DFT results

compound & space group & case & functional & remark & result \\
\hline
Bi2O2Te & I4/mmm & +1.6% biaxial strain in the (001) plane, other dimensions held & TM & - & DOS within ~0.2 eV of E$_{F}$ 0.054 states/eV per atom; energy difference ΔE with respect to the unstrained lattice 5.948 meV atom⁻¹; avg. in-plane stress (+ = tension) 3.259 GPa \\
rhombohedral As$_{3}$GaIn$_{4}$Sb$_{2}$ & R3m, No. 160 & - & rVV10 & doubtful: it includes the strain energy of another functional's geometry & E$_{f}$ -0.13 eV atom⁻¹ \\
HfZr2Ru3 & P4/mmm & -3% uniaxial strain along [001] & AM05 & - & V/N 16.5 Å3/atom \\
rhombohedral La$_{6}$MoO$_{12}$ & R$\bar{3}$, No. 148 & - & MACE-MPA-0 (machine-learned potential) & - & C$_{44}$ 49.87 GPa; isotropic Poisson ratio (VRH) 0.323; longitudinal wave speed c$_{L}$ in a polycrystal 5.469 km/s; transverse wave speed c$_{T}$ in a polycrystalline solid 2.798 km/s; Debye temperature from elastic wave velocities 368.5 K \\
tetragonal AuHf$_{2}$Mo & P4/mmm, No. 123 & - & HSE & - & bulk modulus K 154 GPa \\
orthorhombic AgSbSe & Pnma, No. 62 & - & r²SCAN & - & cell parameter a 12.83 angstrom; lattice constant b 4.337 angstrom; length of lattice vector c 6.360 angstrom; D$_{calc}$ 5.791 g/cm^3; average distance from each atom to its closest neighbor 2.596 angstrom \\
rhombohedral AgBiI$_{6}$Li$_{2}$ & R3, No. 146 & - & DD-RSH-CAM+SOC & - & theoretical E$_{g}$ 2.84 eV \\
orthorhombic Al$_{2}$SSe$_{3}$Sn$_{2}$ & Fmm2, No. 42 & -1.5% uniaxial strain along [010] & HISS & - & DOS within ~0.2 eV of E$_{F}$ 0.213 states/eV per atom; energy difference ΔE with respect to the unstrained lattice 0.408 meV atom⁻¹; uniaxial normal stress (compression negative) -0.438 GPa \\
tetragonal AlCaGa$_{2}$Zn & I$\bar{4}$m2, No. 119 & -1.5% biaxial strain in the (001) plane & r²SCAN & - & V/N 18.6 Å3/atom \\
monoclinic Sb$_{2}$Se$_{2}$Sn$_{2}$Te$_{3}$ & Cm, No. 8 & - & r²SCAN & - & highest Γ-point phonon frequency of the simulation cell 161.8 cm-1 \\
tetragonal AgBSe$_{2}$ & I$\bar{4}$2d, No. 122 & - & LDA & - & V/N 18.6 Å3/atom \\
tetragonal AgAsO$_{4}$Zn & I$\bar{4}$, No. 82 & - & GGA-PBEsol & doubtful: two programs disagree under PBEsol & theoretical E$_{g}$ 0.82 eV \\
corundum O$_{3}$V$_{2}$ & R$\bar{3}$c, No. 167 & -2% biaxial strain in the (11-20) plane & PET-OMat-S (machine-learned potential) & doubtful: it relaxed to a cell whose proportions differ from the given one's by over 8% & energy difference ΔE with respect to the unstrained lattice 7.361 meV atom⁻¹; avg. in-plane stress (+ = tension) -5.687 GPa \\
orthorhombic AsMg$_{2}$Ni$_{4}$P$_{3}$ & Amm2, No. 38 & - & PET-OMat-S (machine-learned potential) & - & bulk modulus K 122 GPa \\
ScAgCuIn & F-43m & +2% biaxial strain in the (001) plane & GGA-PBEsol & - & V/N 17.5 Å3/atom \\
orthorhombic AgAuCaMgZn & C222$_{1}$, No. 20 & - & WC & - & V/N 20.5 Å3/atom \\